First-principles data

At the r2SCAN level, the bound Br–vacancy pair, with the vacancy on the Rh site, in AlRh (space group Pm-3m, cubic) (Br coordination: 8 Al + 6 Rh) shows a shortest Br-Al interatomic distance of 2.67 Å, a shortest Br-Rh interatomic distance of 3.05 Å and a distance from Br to the nearest ideal Rh lattice site (vacant) of 0.00 Å.